At the DFT-PBEsol level, B4 magnesium selenide (11-20) (4.2 Å thick layer) shows an ionization potential of 6.43 eV. According to DFT-PBE, aluminum orthotantalate (001) in C2/m (18.6 Å thick layer) has an ionization potential of 6.85 eV. At the DFT-PBEsol level, the (11-20) surface of Al2GaP2As in P3m1 (5.9 Å film) shows an ionization potential of 5.48 eV. According to DFT-PBE, ordered Mg0.5Zn0.5O (11-20) in P3m1 (4.9 Å thick layer) has an ionization potential of 5.71 eV. At the SCAN level, a slab cut parallel to the (110) plane of zinc monosulfide (roughly 10 Å in thickness, outermost S sites occupied by Te) shows an ionization potential of 4.71 eV. At the DFT-PBE level, a sheet of In2TeSe (remark: doubtful) shows an ionization potential of 5.56 eV. At the PW91 level, the (11-20) surface of In2PAs in R3m (8.6 Å film) shows an ionization potential of 5.11 eV. According to DFT-PBEsol, diamond cubic elemental silicon (111) (12.6 Å slab, dangling bonds saturated with H) has an ionization potential of 4.73 eV. According to DFT-PBE, wurtzite aluminium arsenide (10-10) (10.5 Å thick layer) has an ionization potential of 5.34 eV. In experiments on AlAs (F-43m), the ionisation energy is 6 eV. At the RPBE level, wurtzite indium mononitride (10-10) in P63mc (12.4 Å thick layer) shows an ionization potential of 4.98 eV. According to DFT-r2SCAN, the (100) surface of Ga2AlP3 in I-4m2 (3.9 Å film) has an ionization potential of 6.00 eV. According to RPBE, Si substituting for B in a sheet of BSb (1 in 16) (remark: doubtful) has an ionization potential of 4.47 eV. At the DFT-PBE level, Si2CGe (110) in Pmc21 (12.0 Å thick layer) shows an ionization potential of 4.93 eV. At the PBEsol+D3 level, a nanosheet of ordered AlSe0.5S0.5 in R3m (1L) (remark: doubtful) shows an ionization potential of 6.12 eV. According to HSE06+D3(BJ)-ATM, layered perovskite LiLaTiO4 (100) (5.6 Å thick layer) has an ionization potential of 5.41 eV. At the DFT-PBE level, ordered PbS0.5Se0.5 (100) in P4/nmm (8.6 Å thick layer) shows an ionization potential of 4.52 eV.